First-principles data

monoclinic MgLaCu₂Si₂ (#12) was studied in r2SCAN+SOC, where its average DOS within approximately ±0.4 eV of the Fermi level equals 0.340 states/eV per atom.